1. amorphous In-Ga-Zn oxide (In:Ga:Zn = 10:1:1), O atom (bonded to 4 In; 3.37 Å from the defect) (the lower in coupling of 2 such) at an O vacancy (charge +2; the missing O was bonded to 2 In and 1 Zn; nearest metals In at 2.4 Å, Zn at 2.5 Å, In at 2.6 Å, In at 3.3 Å and In at 3.6 Å): HSE06 on r²SCAN geometries (remark: such values missed their lab check; a learned potential made the glass; the structure isn't a minimum in HSE06; includes a lasting rearrangement of the glass; the sign means little, as η is near 1) ¹⁷O quadrupole coupling constant (C_Q) 1.83 MHz
2. In-Zn-O in the amorphous phase (In:Zn at. ratio 1:1), O atom (of a hydroxyl; neighbours In at 2.08 Å (which has 5 O), In at 2.32 Å (6 O), In at 2.39 Å (6 O); H at 1.013 Å; 1.01 Å from the defect) at interstitial H (charge +1; as a hydroxyl; nearest metals Zn at 2.5 Å, In at 2.6 Å, In at 2.6 Å, In at 2.7 Å and In at 3.1 Å): LAK ΔSCF on r²SCAN geometries (remark: a learned potential made the glass; includes a lasting rearrangement of the glass; without the cell's charged background, about 0.2 eV higher per unit of positive charge) O 1s core-level shift (CLS) from the mean O binding energy in the pristine film 1.46 eV
3. unsupported (100) nanosheet comprising 6 cationic layers of orthorhombic Pbcn-ZrO2, 1 oxygen per 29 Å² of each face exchanged for 2 fluorine apiece, indices for lattice parameters 5.0, 5.6 and 5.2 Å: r²SCAN+rVV10 (remark: not checked against measurements; the Pbcn crystal isn't quite a minimum) relative change in interlayer spacing from the bulk value for cation layers 1 and 2 (layer 1 at the surface, mean of the two faces) -6.0 %, relative change in interlayer spacing from the bulk value for cation layers 2 and 3 (layer 1 at the surface, mean of the two faces) 3.2 %, relative change in interlayer spacing from the bulk value for cation layers 3 and 4 (layer 1 at the surface, mean of the two faces) -5.0 %
4. reaction TiCpCl3* → Ti(cyclo[CCHCHCHCH])Cl3* + H* on Si-terminated C54-TiSi2(111) precovered with 5.1 I per nm², 1.36 nm² of surface per periodic cell: RPBE//rev-vdW-DF2 (remark: the barrier may be too high, as the path starts above the reactants' lowest state; the surface itself rearranges; the layer rearranges into a higher form than its reference, and a lower one may exist) transition-state energy relative to the gas-phase reactant 3.15 eV, transition-state energy relative to that on the clean surface, both referenced to the gas phase 1.42 eV
5. gaseous TiH(vinyl)3⁺, doublet, rearranged, cation of: hydridotrivinyltitanium: ωB97X-D3(BJ) zero-point energy 3.707 eV
6. bilayer of PtSSe (Se-Pt-S from the bottom) on PtSSe (S-Pt-Se from the bottom) midway between AbC AcB and AbC BaC stacking, stacking order: bottom → top, anions: uppercase: r²SCAN+rVV10 (remark: not checked against measurements) energy referenced to the AbC AcB stacking order 20.40 meV per unit cell, perpendicular distance between facing atomic planes of neighbouring layers 3.237 Å
7. reaction MoO2(acac)2* → MoO2(acac)* + acac* on Mo(110) precovered with 9.1 CO per nm², 1.75 nm² cell, acac: acetylacetonate: harmonic transition-state theory on RPBE//rev-vdW-DF2 (remark: DFT didn't follow the whole path; may be too fast, as any rise to the separated fragments isn't counted; the reactant is unbound in this method, so this means little) log10(k1/s⁻¹), forward step, T = 200 °C -3.6, log10(k1/s⁻¹), forward step, T = 300 °C -0.7, log10(k1/s⁻¹), forward step, T = 400 °C 1.5
8. wurtzite AlN (space group P63mc), Sc on Al's site next to Ti on Al's site, charge 0, spin 1/2, about Cs symmetry, nucleus: Al with 4 N at 1.87 to 1.89 Å, 3.23 Å from the atom with the most spin, mean of 2 alike: DD-PBE0 on HSE06 geometries ²⁷Al quadrupolar coupling constant -2.17 MHz, atomic spin population (Voronoi partitioning) 0.004 electrons
9. a free-standing (112) film of 8 cation layers cut from tetragonal (P42/nmc) Hf0.5Zr0.5O2, indexed on a 3.6 × 3.6 × 5.2 Å cell, Hf and Zr in alternate planes, with 3 HF taken up on each face per 37 Å² cell: r²SCAN+rVV10 (remark: not checked against measurements; it may have no barrier to the lower form; only metastable) magnitude of the in-plane cation off-centering relative to the anions at the slab center 0.045 Å
10. α-quartz SiO2 (space group P3221), C on O's site next to interstitial K, charge +1, spin 1, about C1 symmetry, nucleus: O with 2 Si at 1.61 to 1.62 Å, 2.71 Å from the atom with the most spin: HSE06 smallest-magnitude principal value of the ¹⁷O hyperfine tensor -5.49 MHz, intermediate-magnitude principal value of the ¹⁷O hyperfine tensor -6.69 MHz, ¹⁷O HFC principal value Aii (greatest in magnitude) -15.6 MHz, core spin-polarisation contribution to A_iso(¹⁷O) 2.75 MHz
11. In-Ga-O in the amorphous phase (In:Ga at. ratio 3:1), In atom (bonded to 7 O; 3.30 Å from the defect) at interstitial H (charge -1; as H on metal; nearest metals In at 1.7 Å, In at 2.0 Å, In at 3.0 Å, In at 3.3 Å and In at 3.4 Å): LAK on r²SCAN geometries (remark: such values missed their lab check, which had only other elements; a learned potential made the glass; usually not the lowest form at this charge) ¹¹⁵In quadrupolar coupling constant C_Q -172 MHz
12. m-HfO2, (Ti_{Hf}–V_{O}) defect complex, O site type: 3 × Hf at mean 2.08 Å, spin polarization 2 μB at q = 0 and 1 μB at q = -1, metastable minimum used for q = -1: HISS (remark: such values missed their lab check) vertical emission energy for radiative capture of an electron by the defect in charge state 0 0.46 eV, E_abs for electron photoemission to the conduction band from q = -1 (vertical) 2.50 eV
13. amorphous In-Ga oxide (In:Ga = 1:5), O atom (neighbours Ga at 1.85 Å (which has 4 O), Ga at 1.91 Å (5 O), In at 2.10 Å (5 O); 3.71 Å from the defect) at an O vacancy holding one H (charge -1; as H on metal; the missing O was bonded to 1 In and 2 Ga; nearest metals Ga at 1.7 Å, In at 1.8 Å, Ga at 2.2 Å, Ga at 3.2 Å and Ga at 3.3 Å): LAK ΔSCF on r²SCAN geometries (remark: not checked against measurements; a learned potential made the glass; metals trap two of the electrons, and in HSE06 such forms are almost never as stable as charge +1; without the cell's charged background, about 0.2 eV higher per unit of positive charge) O 1s core-level shift (CLS) from the mean O binding energy in the pristine film -0.20 eV
14. Mo2C (space group Pbcn, orthorhombic), yttrium diffusion via vacancies, on the Mo site, paired with a V_Mo, axes a < c < b: r2SCAN net atomic charge of Y from Bader analysis, lowest-energy state 1.67 e, magnetic moment of Y in the lowest-energy state 0 μB, defect relaxation volume in the ground state 0.0 Å^3, closest Y-C contact in the lowest-energy structure 2.57 Å, closest Y-Mo contact in the lowest-energy structure 2.77 Å
15. TiAlN2 (space group I41/amd, tetragonal), Br bound to the Ti vacancy, Br with 6 N, 3 Ti and 1 Al nearest neighbours, one Al moved onto an Ti site (Al_Ti antisite): r²SCAN+rVV10 on rescaled r²SCAN geometries (remark: not checked against measurements; the small cell strains the interstitial, raising its energy; the lone vacancy reconstructs, with one Al atom moved from its own site to a site of Ti) interstitial Br–vacancy binding energy without zero-point correction (positive = attractive) 2.34 eV, Br–vacancy binding energy (relative to interstitial Br, positive for attraction, with r2SCAN ZPE correction) 2.34 eV
16. amorphous MgAl2O4, reaction Mg-O + HF → Mg-F + H-O of one molecule with one Mg-O bond, at one 2.09 Å bond picked as typical, with the attacked Mg bonded to 4 O, and the leaving O to 2 Al and 2 Mg at angles of 84°, 102° and 129° to the bond: PBE0-D3(BJ) on r²SCAN+rVV10 geometries (remark: a learned potential made the glass; the molecule falls apart with no barrier) theoretical Γ-point band gap of the product supercell 6.12 eV
17. Zr(NEtMe)4 adsorbed on W(110), with half a layer of O in threefold hollows (2×1), coverage 0.59 per nm², intact: r²SCAN+rVV10 (remark: at best metastable, as a reacted form is lower in r2SCAN+rVV10) E_def(surface) 0.66 eV, deformation energy of the adsorbate 2.28 eV, adsorbate-slab interaction energy, excluding deformation energies -5.65 eV, adsorption energy contribution from nonlocal vdW correlation -1.53 eV
18. TaAs (space group I41md, tetragonal), freestanding (001) thin film (t = 2.93 nm), 20 atomic layers thick, inequivalent surfaces, Ta termination on top: r2SCAN (remark: magnetic here, unlike the bulk, perhaps spuriously) maximum atomic magnetic moment 0.81 μB, minimum atomic magnetic moment m_min (negative when opposite to the largest moment) -0.03 μB, Σμ_i over all atoms in the 20-atom cell 0.86 μB
19. adsorbed CoCl on CoSi(100) (mixed Co/Si termination, H precoverage 15.4 nm⁻²), 1.17 nm² of surface per periodic cell: r²SCAN+rVV10//rev-vdW-DF2 (remark: the same calculation in rev-vdW-DF2 missed its lab check on clean surfaces; the energy of spin polarization is rev-vdW-DF2's; the program warned about an electronic state; the slab's lower magnetic state isn't used) formation energy with Co(s), HCl(g) and H2(g) as reference states -0.29 eV, adsorption energy penalty vs. the clean surface (positive = weaker binding) 0.38 eV
20. GaN (space group P63mc, hexagonal), N-site S at an a-type TED, Burgers vector 1/3⟨11-20⟩, line along [0001], glide plane (1-100), core structure: 8 ring, one defect per 10.4 Å of line: dielectric-dependent r²SCAN hybrid on r²SCAN geometries (remark: the same calculation in r2SCAN missed its lab check in Si; the clean core has a lower form, which was corrected for; the core shifts or is rebuilt, so it depends on the defects' spacing) segregation energy to the dislocation for charge state +1, sign chosen so that positive means attraction 2.00 eV
21. aqueous cleavage of the Si-Ge bond of Si(OH)-Ge at a corner of a ten-atom cage cut from silicon and capped with H, as on a (111) face, with Si elsewhere (a cluster model of SiGe) by HF, associative pathway, 3 additional explicit waters, etchant concentration 1 mol/L: PBE0-D3(BJ)/SMD//B3LYP-D4 (remark: this method missed its lab check; no saddle was found, so a constrained structure stands in for it) ΔG(isolated reactants → transition state 2) for cleavage of the Si–Ge bond at 25 °C 70.4 kJ/mol
22. amorphous AlF3, ligand transfer F* + Zn(C2H5)2 → C2H5* + ZnF(C2H5), which hands C2H5 to a top Al atom (originally bonded to 5 F), simulation cell with a 1.39 nm² cross-section parallel to the surface: ωB97M-V//r²SCAN+rVV10 (remark: r2SCAN+rVV10 missed its lab check on barriers; a lower path may exist; a more strongly bound state lies off this path; one site of one small amorphous model; the barrier may be largely the molecule's release from another site; the saddle may be that of another motion) Ea,overall (largest rise from any state to a later one, incl. desorption) 1.64 eV
23. clean rutile SnO2(110), C atom (in C5H7O2; bonded to H and 2 C) of reacted acetylacetone (enol) (split into C5H7O2 (on Sn) and H (on O)), adsorbed at an areal density of 0.78/nm²: r²SCAN ΔSCF on r²SCAN+rVV10 geometries (remark: not checked against measurements; other products may be lower) BE(C 1s) − BE(C 1s of C bonded to H and 2 C in Hacac gas) 0.04 eV, initial-state part of the C 1s shift (relative to C bonded to H and 2 C in gaseous Hacac) 1.32 eV, final-state (screening) part of the C 1s shift (relative to C bonded to H and 2 C in gaseous Hacac) -1.28 eV
24. gaseous Hf(NH2)2, name: diamidohafnium: G0W0@ωB97X-D3(BJ)//ωB97X-D3(BJ) (remark: not checked against measurements; the spin-orbit correction may lower a closed shell slightly too much) vertical ionization energy from occupied level 1 (counted from the HOMO, degenerate levels as one) 6.4 eV, vertical ionization energy from occupied level 2 (counted from the HOMO, degenerate levels as one) 9.8 eV, vertical ionization energy from occupied level 3 (counted from the HOMO, degenerate levels as one) 10.2 eV, vertical ionization energy from occupied level 4 (counted from the HOMO, degenerate levels as one) 12.7 eV, vertical ionization energy from occupied level 5 (counted from the HOMO, degenerate levels as one) 13.7 eV, vertical ionization energy from occupied level 6 (counted from the HOMO, degenerate levels as one) 16.3 eV